First-principles data

According to r²SCAN, NbMoN2 (P-3m1) (+2% biaxial strain in the (0001) plane) has an εzz (z normal to the (0001) plane) of -0.985 %.
At the r²SCAN level, huntite-type LaFe3B4O12 (biaxially strained by -0.75% in the (0001) plane) (remark: not the ground state) shows an εzz (z normal to the (0001) plane) of 0.866 %.